{"compound": "TiC/2.1 nm HfO2/0.5 nm SiO2 gate stack with 1 Al in the cap plane, 3 vacancies in the oxygen plane, 4 vacancies in the contact plane, and 3 N and 1 O in the second plane", "method": "drift-diffusion with the PBEsol/HSE06 barrier", "threshold voltage V_th [V]": 0.709, "channel charge Q_ch/q [10¹²/cm²]": 0.351}